Computed values

Task: estimate the MACE-MPA-0 (machine-learned potential) result for TiHfGaAl (Pmmm).
Answer: volume 17 Å³ per atom

Task: estimate the HSE06+D3(BJ) result for FeS (iron(II) sulfide) (P4/nmm) (uniaxial [100] strain of -2%).
Answer: theoretical band gap 0.0 eV
Experimentally, FeS (P-62c) has a band gap of 0.1 eV (p-type).

Q: What does DFT (PBEsol) give for Nb₂ZnC (P6₃/mmc) (biaxially strained by +1% in the (10-10) plane) (remark: without LO-TO splitting)?
A: The highest zone-center phonon frequency is 673 cm⁻¹.

Q: What does PET-OMAD-S (machine-learned potential) give for In₂AsSb (Pmm2)?
A: The shear modulus (Hill average) is 20.55 GPa, the Young's modulus (Hill average) is 53.64 GPa, the Poisson's ratio (Hill average) is 0.305, the Vickers hardness (empirical estimate) is 3.103 GPa, the longitudinal speed of sound in a polycrystal is 3.601 km/s and the transverse speed of sound in a polycrystal is 1.906 km/s.

Task: estimate the optPBE-vdW result for Rb₄H₄TeSSe₂ (Cm).
Answer: hole mass (harmonic mean over directions) 0.929 m_e

Q: What does DFT-LDA give for Ca₂TiSnO₆ (Fm-3m)?
A: The volume is 12 Å³ per atom.

Task: estimate the DFT (PBEsol) result for KBC (P-6m2) (remark: doubtful: the smearing may have much effect on the result; without LO-TO splitting).
Answer: highest zone-center phonon frequency 921 cm⁻¹

Task: estimate the PET-OMAD-S (machine-learned potential) result for Na₃In₃SeS₅ (P31m).
Answer: lowest optical phonon at the zone centre (negative if imaginary) 78.74 cm⁻¹